Calculated properties

crystal & space group & case & method & result \\
\hline
YAlO2S & P4mm, tetragonal & -1.2% biaxial strain in the (001) plane & LAK & median energy of the optical transitions 8.840 eV \\
ordered Cs0.25Rb0.25K0.5SrBi & I4mm, tetragonal & -1.6% biaxial strain in the (001) plane & GGA-PBEsol & median energy of the optical transitions 2.870 eV; energy relative to the unstrained cell 1.735 meV/atom; mean in-plane stress, positive in tension -0.368 GPa \\
Y3GaO6 & Cmc21, orthorhombic & at 10 GPa & mBJ & median energy of the optical transitions 10.72 eV \\
CuAsN2 & Fdd2 & I-4 order & Hartree-Fock & median energy of the optical transitions 16.73 eV \\
CdSnBr6 & R-3, rhombohedral & - & LAK & median energy of the optical transitions 6.922 eV \\
ordered Mg0.5Zn0.25Cd0.25O & C2/m, monoclinic & on the lattice of Mg2ZnGeO4 & r²SCAN & median energy of the optical transitions 9.484 eV \\
Pb2Sn2STe3 & P4mm & - & v2-sregTM & median energy of the optical transitions 2.032 eV \\
ordered Cd0.5Zn0.5S0.5Se0.5 & P63mc, hexagonal & on the lattice of MgZnSSe & r²SCAN & median energy of the optical transitions 6.278 eV \\
Cd2MgSe2Te & P3m1, trigonal & - & HSE06+BSE & median energy of the optical transitions 4.637 eV \\
ZnO2 & Pa-3 & +3% uniaxial strain along [110] & GGA-PBEsol & median energy of the optical transitions 9.040 eV; energy relative to the unstrained cell 4.477 meV/atom; uniaxial stress, positive in tension 5.065 GPa \\
CdAs2 (cadmium diarsenide) & I4122, tetragonal & - & GGA-PBEsol & median energy of the optical transitions 2.802 eV \\
YSbCu2Te4 & P2/m, monoclinic & - & r²SCAN & median energy of the optical transitions 2.989 eV \\
KAlSe2 & I4/mcm, tetragonal & +1.2% biaxial strain in the (001) plane & GGA-PBEsol & median energy of the optical transitions 5.804 eV; energy relative to the unstrained cell 1.173 meV/atom; mean in-plane stress, positive in tension 0.642 GPa \\
BeZn3TeS3 & R3m, rhombohedral & Cm order with 50% unlike pairs & HSE & median energy of the optical transitions 6.906 eV \\
cubic potassium niobate & - & - & AK13 & median energy of the optical transitions 5.258 eV \\
InTeO3H & P-1, triclinic & - & GGA-PBEsol & median energy of the optical transitions 6.073 eV \\